crystal & symmetry & system & theory & result \\
\hline
SnPt₃S₄Se₄ & P3m1 & at 1 GPa & HSE06+D3(BJ) & calculated smallest direct gap 1.205 eV \\
CH3Cl & P21/c & - & HISS+SOC & calculated smallest direct gap 7.685 eV; hole mass (harmonic mean over directions) 2.817 m_e \\